Si₂GeO₆ (space group #21)
functional: GGA-PBE
unit-cell edge length a: 5.167 angstrom
unit-cell parameter b: 9.103 angstrom
c: 5.700 angstrom
density: 2.785 g/cm3
average nearest-neighbor distance ⟨d_NN⟩: 1.637 angstrom